MgS2Se2Zn3 (P3m1, No. 156), neutral selenium-on-sulfur antisite defect (Se(S)) (site 2 of 4), supercell of 64 atoms by PBEsol -> computed widest gap near the Fermi level 1.348 eV, computed gap between filled and empty levels 1.348 eV
AlGa4In3N8 (R3m, No. 160), germanium incorporated on the indium sublattice (Ge(In)) (site 2 of 3), substitution level 1/9 by r2SCAN+rVV10 (remark: doubtful) -> computed widest gap near the Fermi level 0.573 eV
O9Sc4Y2 (Cm, No. 8) by r2SCAN -> computed widest gap near the Fermi level 4.146 eV, computed gap between filled and empty levels 4.146 eV
Al4AsIn3Sb6 (R3m, No. 160) by HSE06 -> computed widest gap near the Fermi level 0.408 eV, computed gap between filled and empty levels 0.408 eV
AlIn4PSb4 (Cm, No. 8) by HSE06 -> computed widest gap near the Fermi level 0.625 eV, computed gap between filled and empty levels 0.625 eV
rutile titanium dioxide, zinc incorporated on the titanium sublattice (Zn(Ti)), substitution level 1/8 by AM05 -> computed widest gap near the Fermi level 2.038 eV, computed gap between filled and empty levels 0.000 eV; vs expt.: undoped TiO2 (rutile, P42/mnm): band gap = 3.0 eV
In2Se6Zn3 (P3m1, No. 156) by HSE06+D3(BJ) -> computed widest gap near the Fermi level 0.372 eV, computed gap between filled and empty levels 0.372 eV
bismuth metasilicate (Cmc2_1, No. 36) by DD-RSH-CAM -> computed widest gap near the Fermi level 4.928 eV, computed gap between filled and empty levels 4.928 eV
AlBiPt2Zr2 (Fdd2, No. 43), cobalt incorporated on the platinum sublattice (Co(Pt)), substitution level 1/8 by HSE06 (remark: doubtful: the k-mesh, or the interpolation on it, may be too coarse) -> computed widest gap near the Fermi level 1.126 eV
potassium lutetium tungstate (C2/c, No. 15), neutral oxygen vacancy (V(O)) (site 3 of 4), supercell of 48 atoms by r2SCANh -> computed widest gap near the Fermi level 3.619 eV, computed gap between filled and empty levels 0.982 eV
Al3In2N6Sc (Cm, No. 8), neutral aluminum-on-indium antisite defect (Al(In)) (site 1 of 2), supercell of 36 atoms by LDA -> computed widest gap near the Fermi level 1.937 eV, computed gap between filled and empty levels 1.937 eV
GaInN3Sc (P3m1, No. 156), cadmium incorporated on the scandium sublattice (Cd(Sc)) (site 2 of 2), substitution level 1/6 by HSE06 -> computed widest gap near the Fermi level 1.711 eV, computed gap between filled and empty levels 0.000 eV, net spin moment of the cell 1 μB, largest spin moment on one atom 0.116 μB